Simulation summary

Compound	System	Method	Remark	Result
third transition state in the aqueous cleavage of the Si-Si bond of SiH2(OH)-Si(GeH3)3 (a cluster model of SiGe) by F⁻	3 further explicit waters, etchant at 1 mol/L, associative path; at this point: H transfer	B3LYP-D4/C-PCM	-	Si-Si distance (bond to the leaving group) 4.094 Å; magnitude of the imaginary frequency 1006 cm-1
CO* adlayer on hexagonal MoSi$_2$(10$\bar{1}$1) (Si termination)	slab area 1.07 × 10⁻¹⁴ cm² per cell	r2SCAN+rVV10//rev-vdW-DF2	not checked against measurements; the surface itself rearranges	mean adsorption energy per adsorbate (negative if bound) (11.2 per nm²) -0.78 eV
(101)-oriented alpha-cristobalite SiO$_2$ with 4.9 surface NH$_2$ sites per nm²	band of the antisymmetric N-H stretch of hydrogen-bonded NH2 bonded to Si (one mode per cell) at the reacting site after the step N-H* + Hf(NEtMe)4 → N-Hf(NEtMe)3* + HNEtMe, computational cell 1.6 nm² in area	rev-vdW-DF2	such values missed their lab check in r2SCAN+rVV10; one of several forms of this termination; the product may have lower forms	harmonic wavenumber 3409 cm-1
single Cu atom on Se-deficient freestanding monolayer 1H-WSe$_2$, one Se atom removed from the top surface	-	rev-vdW-DF2 on r2SCAN+rVV10 geometries	not checked against measurements; the path crosses beside the opening	barrier to pass through the sheet from where it lands (from above) 3.64 eV; barrier to pass through the sheet from where it lands (from below) 1.93 eV
dissociation of an isolated SiF$_2$BrI molecule into SiF$_2$Br and I⁻ upon capture of a free electron	-	B2GP-PLYP-D3(BJ)//ωB97X-D3(BJ)	not checked against measurements	thermochemical threshold energy at 0 K 0.30 eV
Al$_2$O$_3$(0001) (α phase, clean surface)	ordered monolayer of the thiol C8H18S (R-SH → RS* + H*, R = octyl, H* on a surface anion), Γ = 3.41 molecules nm⁻², 2/cell	optB88-vdW on rev-vdW-DF2 geometries	this kind of calculation missed its lab check; such changes were mostly too negative	change in work function on coating (the step in the vacuum level, with no band bending) 1.00 eV
Ru in place of one Rh atom 0.8 Å below the Si-terminated MnP-type RhSi(011) surface	axes b < a < c	r2SCAN+rVV10 on rescaled rev-vdW-DF2 geometries	the same calculation in rev-vdW-DF2 missed its lab check on pure metals	substitution energy (Ru taken from solid Ru, Rh returned to solid Rh) 0.80 eV; segregation energy (from the like site 3.3 Å deep, negative if this site is favored) 0.20 eV
additional O atom in a-Ru$_{70}$Ta$_{30}$	in one cell, at the highest saddle of the easiest endless path, with nearby atoms Ru 1.99, Ru 2.03, Ru 2.04, Ta 2.16, Ta 2.65 Å away, without zero-point energy	RPBE on rescaled r2SCAN geometries	not checked against measurements; for H in metallic glasses such barriers are mostly above the measured ones; a learned potential made the glass	activation energy of permeation (per atom, from triplet O2 gas) -0.16 eV
amorphous InGaZnO4 of low density (4.75 g/cm³)	Ga atom (neighbours O at 1.81, 1.84 and 1.84 Å; H at 1.65 Å; nearest metal In at 2.97 Å; 1.65 Å from the defect) at an O vacancy holding one H (charge +1; as H on metal; the missing O was bonded to 1 Ga and 3 Zn; nearest metals Ga at 1.7 Å, Zn at 2.0 Å, Zn at 2.3 Å, Zn at 2.6 Å and Ga at 3.8 Å)	LAK on r2SCAN geometries	such values missed their lab check; a learned potential made the glass	quadrupole coupling C_Q of ⁷¹Ga 15.6 MHz; field-gradient asymmetry η 0.44
gas-phase reaction Al(CH2CHCH2)(CH3)2 → Al(CH2CHCH)(CH3) + CH4	-	transition-state theory on CCSD(T)//PBE0-D3(BJ) with Lindemann falloff	the same calculation in ωB97M-V missed its lab check on main-group rates	log10 of the rate constant in s⁻¹ (300 °C, in 100 Pa of N2) -6.3
wurtzite Al$_{0.75}$Sc$_{0.25}$N containing 4.17 at.% yttrium relative to total cations	unstressed, disorder represented by a single Al$_{34}$Sc$_{12}$Y$_2$N$_{48}$ quasirandom cell	r2SCAN	not checked against measurements	lattice constant a 3.252 Å; lattice constant c 5.038 Å
the gas-phase reaction CH3CH2OH + cyclo[OSiH2OSiH2OSiH2] → CH3CH2OSiH2OSiH2OSiH2OH	second reactant: a molecular model of a siloxane ring of three Si; surface modeled: silica	transition-state theory with Eckart tunneling on ωB97M-V//ωB97X-D3(BJ)	not checked against measurements	log10 of the rate constant in cm³ molecule⁻¹ s⁻¹ (100 °C, high-pressure limit) -26.1; log10 of the rate constant in cm³ molecule⁻¹ s⁻¹ (200 °C, high-pressure limit) -23.7; log10 of the rate constant in cm³ molecule⁻¹ s⁻¹ (300 °C, high-pressure limit) -22.1; log10 of the rate constant in cm³ molecule⁻¹ s⁻¹ (400 °C, high-pressure limit) -20.9